Computed values

monoclinic As2SSe2 (C2/m, monoclinic) was studied in rev-vdW-DF2 (remark: without LO-TO splitting), where its highest phonon wavenumber at q = 0 (without LO–TO splitting) equals 292 cm^-1.
Within PET-OMat-S (machine-learned potential), tetragonal Sn4CdSe5 (I4/mmm, tetragonal) (remark: without LO-TO splitting) is found to have a highest phonon wavenumber at q = 0 (without LO–TO splitting) of 152 cm^-1.
YAu4Ga (Cmmm) was studied in PET-OMat-S (machine-learned potential) (remark: without LO-TO splitting), where its highest phonon wavenumber at q = 0 (without LO–TO splitting) equals 208 cm^-1.
rhombohedral Ru2Co7Y3 (R-3m, rhombohedral) was studied in MACE-MPA-0 (machine-learned potential) (remark: without LO-TO splitting), where its highest phonon wavenumber at q = 0 (without LO–TO splitting) equals 242 cm^-1.
trigonal CaRbSbI6 (P312, trigonal) was studied in PBEsol (remark: without LO-TO splitting), where its highest phonon wavenumber at q = 0 (without LO–TO splitting) equals 189 cm^-1.
tetragonal Ir4TiGe3 (I4/mmm, tetragonal) was studied in HISS (remark: without LO-TO splitting), where its highest phonon wavenumber at q = 0 (without LO–TO splitting) equals 284 cm^-1.
Within PET-OMat-S (machine-learned potential), tetragonal CrCs2F2I4 (I4/mmm, tetragonal) (remark: without LO-TO splitting) is found to have a highest phonon wavenumber at q = 0 (without LO–TO splitting) of 532 cm^-1.
rhombohedral ZrB2C (R-3m, rhombohedral) was studied in LDA (remark: without LO-TO splitting), where its highest phonon wavenumber at q = 0 (without LO–TO splitting) equals 1419 cm^-1.